Simulation summary

compound; symmetry; case; theory; remark; IP [eV]; experimental value
CaBi2S4; R-3m; sheet, 2 layers; rVV10; -; 6.20; -
Rb2SrSnTe4; #121; (100) facet, 13.0 Å film; r²SCAN; -; 5.47; -
KCO2H; #63; (100) facet, 11.7 Å film; SCAN; -; 7.17; -
ordered Mg0.5Hg0.5Se; #122; (110) facet, 6.4 Å film; r²SCAN; -; 5.95; -
YbOBr; #129; ultrathin sheet, 2 layers; sX-LDA; 4f levels left out; 8.10; -
SrMg5P4; P-3m1; (11-20) surface, 6.3 Å film; HSE06; -; 4.79; -
FeTeO3F; #14; (001) facet, 18.5 Å film; r²SCAN; not the ground state; 5.84; -
Cs2BaI4; C2/m; (010) surface, 10.1 Å film; HSE12; -; 6.44; -
Fr2TlRhF6; Fm-3m; (110) surface, 13.1 Å film; HSE06; -; 6.05; -
Hg2ZnS3; #36; (010) facet, 7.0 Å film; HSEsol; -; 6.27; -
InGaS2; P21/m; (010) surface, 11.0 Å film; HSE06; -; 5.16; -
Bi3SbS6; #36; (110) facet, 8.5 Å film; N12; -; 5.10; -
InAs; P42/mnm; (001) surface, 6.5 Å film; PBEsol; -; 4.88; InAs (F-43m): ionisation energy = 5.3 eV (photoemission threshold)
ordered Cs0.8K0.2H; -; (11-20)-oriented film, about 9 Å thick (on the ordered crystal's own axes); PBEsol; -; 2.99; -
double perovskite La2NiTiO6; -; (010) facet, 8.3 Å film; HSE06; -; 6.39; -
Sr2AsI; -; (11-20)-oriented film, about 9 Å thick (on the ordered crystal's own axes), with Sb for the outermost As; HSEsol; -; 4.07; -
RbPtO6I; #149; (11-20) facet, 5.2 Å film; PBEsol; -; 5.88; -
Al2Se3; #44; (110) facet, 10.9 Å film; TASK; -; 6.72; -
Ba2ThAg2Se5; #12; (010) facet, 6.5 Å film; r²SCAN; -; 4.38; -
brannerite-type UTi2O6; -; (110) facet, 6.8 Å film; PBEsol; -; 3.99; -
PbSe; #194; (11-20) facet, 4.2 Å film; r²SCAN; -; 5.04; -
NaAgIn2Te4; #121; (100) facet, 16.0 Å film; r²SCAN; -; 4.94; -
Sr2Ru3O8; #12; (110) facet, 5.4 Å film; HISS; doubtful: this k-mesh is coarse for a metal; 5.39; -
InGa5Se2S4; #8; ultrathin sheet, 1 layer; HSE06+D3; doubtful; 6.67; -
SrRuFeO6; #149; (11-20) facet, 10.1 Å film; HSE06; -; 7.04; -
Pb3Sn2STe4; #160; (11-20) facet, 8.9 Å film; LDA; -; 4.80; -
LiRaFeF6; #149; (11-20) facet, 8.0 Å film; HISS; -; 9.50; -
Hf2SeTe3; Pm; sheet, 1 layer; HSE06+D3(BJ); -; 4.99; -
B2NP; #26; (110) facet, 5.0 Å film; PBEsol; -; 5.34; -
SiAs2; -; neutral Si vacancy (site 2 of 2) in a sheet, 48-atom cell; vdW-DF3-opt1; -; 5.47; -
orthorhombic perovskite ScAlO3; -; (100) facet, 5.2 Å film; mBEEF; -; 6.32; -
IrF4; #43; (010) facet, 9.5 Å film; HSE06; -; 7.54; -